Calculated properties

[r²SCAN] D022 titanium trialuminide, (112) face: r2SCAN-calculated hydrogen adsorption energy ΔE_H = -0.60 eV
[r²SCAN] Re3Pd (P6_3/mmc): average volume per atom = 14.6 Å³/atom
[r²SCANh] Cu3PO4 (copper(I) phosphate) (C2/m), spin polarization neglected: calculated energy gap = 1.46 eV
[r²SCAN+rVV10] Dy3Au4Zn2 (Pnma): incompressibility = 105 GPa
[HSE06] Cu2SnSeS2 (Cmc2_1): formation energy per atom = -0.42 eV/atom
[r²SCAN] SrHf2N3 (P-3m1), neutral N vacancy, N-rich: E_f = 3.98 eV
[the study of a defect in HSE06 (with r²SCAN's lattice and size correction)] ordered Mg0.125Zn0.875Se (F-43m), silicon-on-zinc substitution (Si_Zn): depth of the defect donor level from the conduction band edge (HSE06 hybrid functional) = 0.68 eV, min(E_T − E_V, E_C − E_T) for the deepest defect level in HSE06 = 0.68 eV
[r²SCAN] PrMg5 (P6/mmm): shear modulus μ = 17 GPa, modulus of elasticity in tension = 45 GPa
[r²SCAN] HfZr3CN3 (Pm-3m): density = 8.62 g cm⁻³, E_compound − E_competing phases = 30 meV/atom, cohesive energy = 7.40 eV/atom, DOS(E_F) = 0.29 per eV per atom
[r²SCAN] HfZr2 (P6/mmm): shear modulus μ = 60 GPa, modulus of elasticity in tension = 150 GPa
[r²SCAN] Sr3FeN3 (P6_3/m), neutral missing nitrogen atom (v_N), N-rich limit: E_f = 2.40 eV
[r²SCAN] NbFeAl (Cmcm): formation energy per atom = -0.30 eV/atom